OFR2 gives Ge substituting for N in Al3NP2 (Imm2) (1 in 9) (remark: doubtful: it includes the strain energy of another functional's geometry) a substitution energy of 4.02 eV.
r2SCAN meta-GGA predicts that W substituting for Mo in CsVMo2O8 (P-3) (1 in 6) (remark: doubtful: the run may have ended in a false, metastable or unconverged electronic or spin state) has a substitution energy of -0.82 eV.
rVV10 predicts that bromine incorporated on the iodine sublattice (2-fold site) in PoI4 (polonium(IV) iodide) (No. 2) (1 in 24) has a substitution energy of -0.17 eV.
PET-OMat-S (machine-learned potential) predicts that vanadium incorporated on the tantalum sublattice (next to 12 Co and 4 Ta) in Co8Ta3Ti (No. 115) (1 in 6) has a substitution energy of 0.45 eV.
DFT (PBEsol) gives cadmium incorporated on the silver sublattice in CuAgSrSi2 (No. 119) (1 in 5) a substitution energy of 0.25 eV.
MS1 gives La substituting for Sr (14-fold site) in Sr3Mg2 (P4/mbm) (1 in 24) (remark: doubtful: it includes the strain energy of another functional's geometry) a substitution energy of 0.52 eV.
PET-OMAD-S (machine-learned potential) predicts that tin incorporated on the indium sublattice in InZrSc (No. 194) (1 in 12) has a substitution energy of -0.80 eV.
DFT (PBEsol) gives zinc incorporated on the indium sublattice in ordered In0.4Ga0.4Al0.2As (No. 119) (1 in 6) (remark: doubtful: it relaxed to a cell whose proportions differ from the given one's by over 8%) a substitution energy of 0.48 eV.
PET-OMAD-S (machine-learned potential) predicts that zirconium incorporated on the niobium sublattice in SnNb2Ti (No. 131) (1 in 16) has a substitution energy of -0.15 eV.
r2SCAN meta-GGA predicts that F substituting for O in Sc3GaO (Pm-3m) (1 in 7) has a substitution energy of 2.56 eV.
r2SCAN meta-GGA gives tungsten incorporated on the titanium sublattice (site 1 of 4) in Ti8CN4 (No. 115) (1 in 16) a substitution energy of 1.87 eV.
PET-MAD-S 1.6 (machine-learned potential) predicts that Br substituting for S (site 2 of 2) in Cd4S3Se (C2/m) (1 in 12) has a substitution energy of -0.61 eV.
DFT (PBEsol) predicts that tellurium incorporated on the selenium sublattice (site 2 of 2) in ordered Ba2SeI0.5Br0.5 (No. 10) (1 in 8) has a substitution energy of 0.75 eV.
DFT (PBEsol) predicts that nickel incorporated on the palladium sublattice in Pd6S (No. 163) (1 in 36) has a substitution energy of 0.29 eV.
optPBE-vdW predicts that calcium incorporated on the lanthanum sublattice in ZnLaSbS (No. 166) (1 in 8) has a substitution energy of 1.17 eV.
SevenNet-l3i5 (machine-learned potential) predicts that phosphorus incorporated on the sulfur sublattice (next to 2 Hf and 1 Sb) in a sheet of HfSbS4 (1 in 24) has a substitution energy of 1.66 eV.